BaSr5S6 (C2/m, no. 12) was studied in r2SCAN+rVV10, where its per-axis rms displacement of Ba atoms from equilibrium at 298 K equals 0.091 Å, its per-axis rms displacement of Sr atoms from equilibrium at 298 K equals 0.093 Å and its per-axis rms displacement of S atoms from equilibrium at 298 K equals 0.095 Å. Within r2SCAN, In2(CN2)3 (R-3c, no. 167) is found to have a per-axis rms displacement of In atoms from equilibrium at 298 K of 0.085 Å, a per-axis rms displacement of C atoms from equilibrium at 298 K of 0.095 Å and a per-axis rms displacement of N atoms from equilibrium at 298 K of 0.109 Å. Within r2SCAN, GaZr4N3 (P6_3/mmc, no. 194) is found to have a per-axis rms displacement of Ga atoms from equilibrium at 298 K of 0.098 Å, a per-axis rms displacement of Zr atoms from equilibrium at 298 K of 0.055 Å and a per-axis rms displacement of N atoms from equilibrium at 298 K of 0.063 Å. InZr3F15 (R-3c, no. 167) was studied in r2SCAN, where its per-axis rms displacement of In atoms from equilibrium at 298 K equals 0.071 Å, its per-axis rms displacement of Zr atoms from equilibrium at 298 K equals 0.062 Å and its per-axis rms displacement of F atoms from equilibrium at 298 K equals 0.111 Å. Within r2SCAN+rVV10, Rb2In2As2O (C2/m, no. 12) is found to have a per-axis rms displacement of Rb atoms from equilibrium at 298 K of 0.137 Å, a per-axis rms displacement of In atoms from equilibrium at 298 K of 0.104 Å, a per-axis rms displacement of As atoms from equilibrium at 298 K of 0.109 Å and a per-axis rms displacement of O atoms from equilibrium at 298 K of 0.149 Å. Within r2SCAN, LuTa7O19 (P-6c2, no. 188) is found to have a per-axis rms displacement of Lu atoms from equilibrium at 298 K of 0.095 Å, a per-axis rms displacement of Ta atoms from equilibrium at 298 K of 0.062 Å and a per-axis rms displacement of O atoms from equilibrium at 298 K of 0.084 Å. In2SiO5 (Pnnm, no. 58) was studied in r2SCAN, where its per-axis rms displacement of In atoms from equilibrium at 298 K equals 0.073 Å, its per-axis rms displacement of Si atoms from equilibrium at 298 K equals 0.066 Å and its per-axis rms displacement of O atoms from equilibrium at 298 K equals 0.088 Å. Within r2SCAN, ordered Ba0.5Ca0.5O (Pnma, no. 62) is found to have a per-axis rms displacement of Ba atoms from equilibrium at 298 K of 0.088 Å, a per-axis rms displacement of Ca atoms from equilibrium at 298 K of 0.080 Å and a per-axis rms displacement of O atoms from equilibrium at 298 K of 0.098 Å. NdNi2Al3 (P6/mmm) was studied in r2SCAN, where its per-axis rms displacement of Nd atoms from equilibrium at 298 K equals 0.071 Å, its per-axis rms displacement of Ni atoms from equilibrium at 298 K equals 0.092 Å and its per-axis rms displacement of Al atoms from equilibrium at 298 K equals 0.077 Å. ordered Hf0.5Zr0.5Se0.5S2.5 (Pm, no. 6) was studied in r2SCAN+rVV10, where its per-axis rms displacement of Hf atoms from equilibrium at 298 K equals 0.080 Å, its per-axis rms displacement of Zr atoms from equilibrium at 298 K equals 0.080 Å, its per-axis rms displacement of Se atoms from equilibrium at 298 K equals 0.099 Å and its per-axis rms displacement of S atoms from equilibrium at 298 K equals 0.095 Å. Within r2SCAN, ScTi2N3 (Immm) is found to have a per-axis rms displacement of Sc atoms from equilibrium at 298 K of 0.051 Å, a per-axis rms displacement of Ti atoms from equilibrium at 298 K of 0.058 Å and a per-axis rms displacement of N atoms from equilibrium at 298 K of 0.058 Å. Within r2SCAN, dirubidium chromate (Pnma, no. 62) is found to have a per-axis rms displacement of Rb atoms from equilibrium at 298 K of 0.143 Å, a per-axis rms displacement of Cr atoms from equilibrium at 298 K of 0.113 Å and a per-axis rms displacement of O atoms from equilibrium at 298 K of 0.164 Å. Within r2SCAN, dirubidium carbonate (P2_1/c, no. 14) is found to have a per-axis rms displacement of Rb atoms from equilibrium at 298 K of 0.150 Å, a per-axis rms displacement of C atoms from equilibrium at 298 K of 0.125 Å and a per-axis rms displacement of O atoms from equilibrium at 298 K of 0.166 Å. Cs2Hg3Ge2S8 (P-1) was studied in r2SCAN+rVV10, where its per-axis rms displacement of Cs atoms from equilibrium at 298 K equals 0.181 Å, its per-axis rms displacement of Hg atoms from equilibrium at 298 K equals 0.168 Å, its per-axis rms displacement of Ge atoms from equilibrium at 298 K equals 0.129 Å and its per-axis rms displacement of S atoms from equilibrium at 298 K equals 0.149 Å. Sr2MnAsO6 (I4/m, no. 87) was studied in r2SCAN+U, where its per-axis rms displacement of Sr atoms from equilibrium at 298 K equals 0.075 Å, its per-axis rms displacement of Mn atoms from equilibrium at 298 K equals 0.061 Å, its per-axis rms displacement of As atoms from equilibrium at 298 K equals 0.053 Å and its per-axis rms displacement of O atoms from equilibrium at 298 K equals 0.083 Å. Lu3Al5O12 garnet was studied in r2SCAN, where its per-axis rms displacement of Lu atoms from equilibrium at 298 K equals 0.059 Å, its per-axis rms displacement of Al atoms from equilibrium at 298 K equals 0.057 Å and its per-axis rms displacement of O atoms from equilibrium at 298 K equals 0.066 Å. BiSiTe3 (P-31m, no. 162) was studied in r2SCAN+rVV10, where its per-axis rms displacement of Bi atoms from equilibrium at 298 K equals 0.136 Å, its per-axis rms displacement of Si atoms from equilibrium at 298 K equals 0.121 Å and its per-axis rms displacement of Te atoms from equilibrium at 298 K equals 0.129 Å. CaSn2O3 (Pnma, no. 62) was studied in r2SCAN+rVV10, where its per-axis rms displacement of Ca atoms from equilibrium at 298 K equals 0.100 Å, its per-axis rms displacement of Sn atoms from equilibrium at 298 K equals 0.105 Å and its per-axis rms displacement of O atoms from equilibrium at 298 K equals 0.110 Å. Mg15Si (P-6m2, no. 187) was studied in r2SCAN, where its per-axis rms displacement of Mg atoms from equilibrium at 298 K equals 0.122 Å and its per-axis rms displacement of Si atoms from equilibrium at 298 K equals 0.148 Å. ordered Hf0.5Ti0.5O2 (P1, no. 1) was studied in r2SCAN, where its per-axis rms displacement of Hf atoms from equilibrium at 298 K equals 0.066 Å, its per-axis rms displacement of Ti atoms from equilibrium at 298 K equals 0.067 Å and its per-axis rms displacement of O atoms from equilibrium at 298 K equals 0.077 Å. Within r2SCAN, YOs2Si2 (I4/mmm, no. 139) is found to have a per-axis rms displacement of Y atoms from equilibrium at 298 K of 0.076 Å, a per-axis rms displacement of Os atoms from equilibrium at 298 K of 0.057 Å and a per-axis rms displacement of Si atoms from equilibrium at 298 K of 0.064 Å. Cu2FeSiS4 (Pmn21) was studied in r2SCAN, where its per-axis rms displacement of Cu atoms from equilibrium at 298 K equals 0.117 Å, its per-axis rms displacement of Fe atoms from equilibrium at 298 K equals 0.103 Å, its per-axis rms displacement of Si atoms from equilibrium at 298 K equals 0.084 Å and its per-axis rms displacement of S atoms from equilibrium at 298 K equals 0.091 Å. lithium rubidium sulphate (P2_1/c, no. 14) was studied in r2SCAN, where its per-axis rms displacement of Rb atoms from equilibrium at 298 K equals 0.148 Å, its per-axis rms displacement of Li atoms from equilibrium at 298 K equals 0.131 Å, its per-axis rms displacement of S atoms from equilibrium at 298 K equals 0.110 Å and its per-axis rms displacement of O atoms from equilibrium at 298 K equals 0.157 Å. CaPdIn2 (Cmcm, no. 63) was studied in r2SCAN, where its per-axis rms displacement of Ca atoms from equilibrium at 298 K equals 0.111 Å, its per-axis rms displacement of Pd atoms from equilibrium at 298 K equals 0.097 Å and its per-axis rms displacement of In atoms from equilibrium at 298 K equals 0.098 Å. KErO2 (R-3m, no. 166) was studied in r2SCAN, where its per-axis rms displacement of K atoms from equilibrium at 298 K equals 0.104 Å, its per-axis rms displacement of Er atoms from equilibrium at 298 K equals 0.064 Å and its per-axis rms displacement of O atoms from equilibrium at 298 K equals 0.077 Å. Within r2SCAN, La3Y13O24 (C2, no. 5) is found to have a per-axis rms displacement of La atoms from equilibrium at 298 K of 0.066 Å, a per-axis rms displacement of Y atoms from equilibrium at 298 K of 0.065 Å and a per-axis rms displacement of O atoms from equilibrium at 298 K of 0.078 Å. Within r2SCAN, CaGe (Cmcm, no. 63) is found to have a per-axis rms displacement of Ca atoms from equilibrium at 298 K of 0.095 Å and a per-axis rms displacement of Ge atoms from equilibrium at 298 K of 0.092 Å. Within r2SCAN, potassium metaantimonate (R-3, no. 148) is found to have a per-axis rms displacement of K atoms from equilibrium at 298 K of 0.113 Å, a per-axis rms displacement of Sb atoms from equilibrium at 298 K of 0.072 Å and a per-axis rms displacement of O atoms from equilibrium at 298 K of 0.094 Å. Within r2SCAN, Ba2SiO2S2 (P21/m) is found to have a per-axis rms displacement of Ba atoms from equilibrium at 298 K of 0.101 Å, a per-axis rms displacement of Si atoms from equilibrium at 298 K of 0.088 Å, a per-axis rms displacement of O atoms from equilibrium at 298 K of 0.112 Å and a per-axis rms displacement of S atoms from equilibrium at 298 K of 0.107 Å. Al2(CN2)3 (R-3c, no. 167) was studied in r2SCAN, where its per-axis rms displacement of Al atoms from equilibrium at 298 K equals 0.071 Å, its per-axis rms displacement of C atoms from equilibrium at 298 K equals 0.076 Å and its per-axis rms displacement of N atoms from equilibrium at 298 K equals 0.084 Å. Within r2SCAN, SmCdGa (P-62m) is found to have a per-axis rms displacement of Sm atoms from equilibrium at 298 K of 0.083 Å, a per-axis rms displacement of Cd atoms from equilibrium at 298 K of 0.095 Å and a per-axis rms displacement of Ga atoms from equilibrium at 298 K of 0.089 Å. LiYSiO4 (P2_1/c, no. 14) was studied in r2SCAN, where its per-axis rms displacement of Li atoms from equilibrium at 298 K equals 0.110 Å, its per-axis rms displacement of Y atoms from equilibrium at 298 K equals 0.065 Å, its per-axis rms displacement of Si atoms from equilibrium at 298 K equals 0.064 Å and its per-axis rms displacement of O atoms from equilibrium at 298 K equals 0.081 Å.